Calculated properties

Calculations on Cu6ZnSi in P-6m2 with r²SCAN yield a rigidity modulus of 52 GPa and a Young's modulus of 140 GPa.